Calculated properties

Compound & Case & Method & Remark & Result \\
\hline
O vacancy with 2 added H atoms near the amorphous ZrO2/amorphous SiO2 interface & 0.3 Å deep in a-ZrO2, measured from interface 1 & r2SCAN meta-GGA & one site in one model; not checked against measurements & binding energy relative to 2 separated H interstitials 4.0 Å deep in amorphous SiO2 (positive for binding), with the Fermi level at the a-ZrO2 CBM 1.78 eV \\
O vacancy with 2 added H atoms near the amorphous HfO2/amorphous SiO2 interface & 1.5 Å deep in a-SiO2, measured from interface 1 & r2SCAN meta-GGA & one site in one model; the carrier is trapped on other atoms nearby; includes a wider rearrangement of the stack; not checked against measurements & binding energy relative to 2 separated H interstitials 4.0 Å deep in amorphous SiO2 (positive for binding), with the Fermi level at the a-HfO2 CBM 0.58 eV \\